- VTeSe4 in C2/m, sheet, 2 layers: HSEsol magnetic moment per atom 0.2 μB per atom